Computed values

Calculations on scheelite SrWO4 ([110] axis strained uniaxially by -1.5%) with mBJ yield a theoretical band gap of 5.50 eV.
With HSE06 hybrid DFT, we obtain for ScPtAuAl (F-43m, no. 216) a theoretical band gap of 0.00 eV.
With HSE06 hybrid DFT, we obtain for SrVAsO6 (P312, no. 149) a theoretical band gap of 3.16 eV.
Calculations on RbCrSe2 (C2/c, no. 15) with r2SCANh yield a theoretical band gap of 1.53 eV.
With HSE06 hybrid DFT, we obtain for Bi2In2Se3Te3 (R3m) a theoretical band gap of 0.82 eV.
With HSE06 hybrid DFT, we obtain for Pb7STe6 (C2/m, no. 12) a theoretical band gap of 1.06 eV.
Calculations on BaRuPF (P4/nmm, no. 129) ([100] axis strained uniaxially by +1%) with DFT-LDA yield a theoretical band gap of 0.00 eV.
Calculations on Ti4Pd2Si3Ge (Amm2, no. 38) with HSEsol yield a theoretical band gap of 0.00 eV.
Calculations on VMoNi4 (Pmmn, no. 59) with GGA-PBEsol yield a theoretical band gap of 0.00 eV.
With GGA-PBEsol, we obtain for SrGa2As2 (P63/mmc, no. 194) (keeping the SrGa2P2 lattice) a theoretical band gap of 0.00 eV.
With evGW0@r2SCAN, we obtain for InGa3BP5 (R3m, no. 160) a theoretical band gap of 1.01 eV.
With HSE06+D3, we obtain for Ga7AlSe5S3 (P3m1, no. 156) (+2.25% (0001) biaxial strain) a theoretical band gap of 1.72 eV.